DFT results

TiMo5N6 (I4/mmm) by TM (remark: doubtful: it includes the strain energy of another functional's geometry) -> excess enthalpy over a mechanical mixture of Pm-3m MoN and Pm-3m TiN -32.94 meV/atom